First-principles data

Q: What does HSE06 give for cubic Au$_2$MoO$_4$ (Fd$\bar{3}$m)?
A: The volume is 15.2 Å³ per atom.

Q: What does PET-OMat-S (machine-learned potential) give for tetragonal HfTiZr$_4$Si$_4$ (P4/m) (-1% biaxial strain in the (001) plane)?
A: The volume is 18.0 Å³ per atom.